First-principles data

compound	system	functional	remark	result
uncovered (110) face of molybdenum	O atom (bonded to Mo, and to 3 Mo of the surface) of intact adsorbed MoO2Cl2, adsorbed at a surface density of 0.89 × 10¹⁴ per cm²	r2SCAN+rVV10	partly dissociated, with a bond stretched by over 18%; at best metastable, as a reacted form is lower	bond length O-Mo 2.07 Å; shortest bond length O-Mo (to the surface) 2.09 Å; longest bond length O-Mo (to the surface) 2.19 Å; height above the adsorbate-free surface's top heavy atom 1.4 Å
Si(100)-(2×1), with one OH and one H on each dimer, and every OH on the same side of the row	O atom (in ClMoO2; bonded to Mo; one of 2 alike) of the adsorbed product of the step O-H* + MoO2Cl2 → O-MoO2Cl* + HCl, coverage 0.85 per nm²	r2SCAN+rVV10	the product may have lower forms	bond length O-Mo 1.68 Å; height above the adsorbate-free surface's top heavy atom 1.6 Å
hydroxylated (0001) surface of α-Al₂O₃ with a bridging OH density of 15.3 nm⁻²	O atom (bonded to Mo; accepting an H bond from O) of intact adsorbed MoOCl4, adsorbed at a surface density of 0.73 × 10¹⁴ per cm²	r2SCAN+rVV10	a bond of the surface opens	bond length O-Mo 1.68 Å; hydrogen-bond length from H to its acceptor (accepted from O) 1.90 Å; height above the adsorbate-free surface's top heavy atom 2.5 Å
uncovered (111) face of platinum	O atom (in ClMoO2; bonded to Mo) of the adsorbed product of the step MoO2Cl2 → MoO2Cl* + Cl*, adsorbed at a surface density of 0.94 × 10¹⁴ per cm²	r2SCAN+rVV10	the program warned about the relaxation's electronic state; the product may have lower forms	bond length O-Mo 1.68 Å; height above the adsorbate-free surface's top heavy atom 3.0 Å
HfO₂ (amorphous, 6.7 surface OH per nm²)	O atom (in ClMoO2; bonded to Mo, and to Hf of the surface) of the adsorbed product of the step O-H* + MoO2Cl2 → O-MoO2Cl* + HCl, adsorbed at a surface density of 0.84 × 10¹⁴ per cm²	r2SCAN+rVV10	one small patch, and a learned potential made the glass; the product may have lower forms	bond length O-Mo 1.79 Å; bond length O-Hf (to the surface) 2.15 Å; height above the adsorbate-free surface's top heavy atom -0.9 Å
0.25 ML O(hcp)/Ru(0001)-(2×2)	O atom (in ClMoO2; bonded to Mo) of the adsorbed product of the step MoO2Cl2 → MoO2Cl* + Cl*, adsorbed at a surface density of 0.99 × 10¹⁴ per cm²	r2SCAN+rVV10	the product may have lower forms	bond length O-Mo 1.69 Å; height above the adsorbate-free surface's top heavy atom 2.9 Å
AlN(0001) with NH₃ adsorbed on a quarter of the first-layer Al atoms and NH₂ on all the others	O atom (bonded to Mo; accepting an H bond from N; one of 2 alike) of intact adsorbed MoO2Cl2, adsorbed at a surface density of 1.00 × 10¹⁴ per cm²	r2SCAN+rVV10	the slab has an unscreened polarization field	bond length O-Mo 1.69 Å; hydrogen-bond length from H to its acceptor (accepted from N) 2.02 Å; height above the adsorbate-free surface's top heavy atom 2.2 Å
uncovered (111) face of rhodium	O atom (in MoO2; bonded to Mo, and to Rh of the surface) of the adsorbed product of the step MoO2Cl* → MoO2* + Cl* (earlier: MoO2Cl2 dissociates at its bond to Cl), adsorbed at a surface density of 1.01 × 10¹⁴ per cm²	r2SCAN+rVV10	the product may have lower forms	bond length O-Mo 1.79 Å; bond length O-Rh (to the surface) 2.09 Å; height above the adsorbate-free surface's top heavy atom 2.1 Å
amorphous InGaZnO4 with 6.9 OH per nm²	surface O atom (bonded to Mo of the adsorbate; 1.9 Å above the adsorbate-free surface's top heavy atom) beside reacted MoF6 (turned into F6MoO (with O from the slab, on In and Zn)), coverage 0.86 per nm²	r2SCAN+rVV10	one small patch, and a learned potential made the glass; the surface is metastable, as it has a lower form; other products may be lower	bond length O-Mo (to the adsorbate) 1.66 Å
bare h-La₂O₃(0001)	O atom (in ClMoO2; bonded to Mo, and to La of the surface; one of 2 alike) of the adsorbed product of the step MoO2Cl2 → MoO2Cl* + Cl*, adsorbed at a surface density of 0.83 × 10¹⁴ per cm²	r2SCAN+rVV10	the product may have lower forms	bond length O-Mo 1.76 Å; bond length O-La (to the surface) 2.43 Å; height above the adsorbate-free surface's top heavy atom 1.9 Å
dried amorphous SiO₂ substrate with exposed, strained silicon sites and 1.4 × 10¹⁴ free OH groups per cm²	O atom (in Cl4MoO; bonded to Mo, and to Si of the surface) of reacted MoOCl4 (inserted into a surface Si-O bond), adsorbed at a surface density of 0.69 × 10¹⁴ per cm²	r2SCAN+rVV10	one small patch, and a learned potential made the glass; the surface is metastable, as it has a lower form; other products may be lower	bond length O-Mo 1.85 Å; bond length O-Si (to the surface) 1.65 Å; height above the adsorbate-free surface's top heavy atom 0.3 Å
fluorinated wurtzite ZnO(10-10), with 11.9 F per nm²	O atom (in ClMoO2; bonded to Mo) of reacted MoO2Cl2 (split into ClMoO2 (on F, O and Zn) and Cl (on Zn)), coverage 0.75 per nm²	r2SCAN+rVV10	the surface is metastable, as it has a lower form; other products may be lower	bond length O-Mo 1.67 Å; height above the adsorbate-free surface's top heavy atom 1.2 Å
bare, unpassivated (110) NiAl	O atom (in Cl3MoO; bonded to Mo, and to Al of the surface) of reacted MoOCl4 (split into Cl3MoO (on Al and Ni) and Cl (on Al and Ni)), adsorbed at a surface density of 1.08 × 10¹⁴ per cm²	r2SCAN+rVV10	other products may be lower	bond length O-Mo 1.78 Å; bond length O-Al (to the surface) 1.90 Å; height above the adsorbate-free surface's top heavy atom 2.0 Å
TiN(111), with a full layer of NH in the places of the next N	O atom (in ClMoO2; bonded to Mo; accepting 2 H bonds from N; one of 2 alike) of the adsorbed product of the step N-H* + MoO2Cl2 → N-MoO2Cl* + HCl, coverage 1.08 per nm²	r2SCAN+rVV10	an idealized termination; the product may have lower forms	bond length O-Mo 1.71 Å; shortest hydrogen-bond length from H to its acceptor (accepted from N) 2.19 Å; height above the adsorbate-free surface's top heavy atom 2.5 Å
hydroxylated cubic bixbyite In₂O₃(111) (3.4 bridging OH/nm²)	O atom (in ClMoO2; bonded to Mo, and to In of the surface; one of 2 alike) of the adsorbed product of the step O-H* + MoO2Cl2 → O-MoO2Cl* + HCl, adsorbed at a surface density of 0.56 × 10¹⁴ per cm²	r2SCAN+rVV10	the product may have lower forms	bond length O-Mo 1.73 Å; bond length O-In (to the surface) 2.32 Å; height above the adsorbate-free surface's top heavy atom 0.6 Å
dimerized Ge(100) (2×1) with a monolayer of H, one on each dimer atom	O atom (in ClMoO2; bonded to Mo; one of 2 alike) of the adsorbed product of the step Ge-H* + MoO2Cl2 → Ge-MoO2Cl* + HCl, adsorbed at a surface density of 0.78 × 10¹⁴ per cm²	r2SCAN+rVV10	the product may have lower forms	bond length O-Mo 1.69 Å; height above the adsorbate-free surface's top heavy atom 1.7 Å
uncovered (111) face of aluminum	O atom (in Cl2MoO2; bonded to Mo, and to 3 Al of the surface; one of 2 alike) of reacted MoO2Cl2 (split into ClMo (on Al), 2 × O (on Al) and Cl (on Al)), adsorbed at a surface density of 0.91 × 10¹⁴ per cm²	r2SCAN+rVV10	other products may be lower	bond length O-Mo 2.31 Å; shortest bond length O-Al (to the surface) 1.84 Å; longest bond length O-Al (to the surface) 1.92 Å; height above the adsorbate-free surface's top heavy atom 0.9 Å
bare, unpassivated (10-10) GaN	O atom (in Cl2MoO2; bonded to Mo) of reacted MoO2Cl2 (split into ClMoO2 (on Ga and N) and Cl (on Ga)), adsorbed at a surface density of 1.01 × 10¹⁴ per cm²	r2SCAN+rVV10	other products may be lower	bond length O-Mo 1.67 Å; height above the adsorbate-free surface's top heavy atom 2.7 Å
clean m-ZrO₂(-111)	O atom (in ClMoO2; bonded to Mo, and to Zr of the surface; one of 2 alike) of the adsorbed product of the step MoO2Cl2 → MoO2Cl* + Cl*, adsorbed at a surface density of 0.75 × 10¹⁴ per cm²	r2SCAN+rVV10	the product may have lower forms	bond length O-Mo 1.76 Å; bond length O-Zr (to the surface) 2.33 Å; height above the adsorbate-free surface's top heavy atom 0.7 Å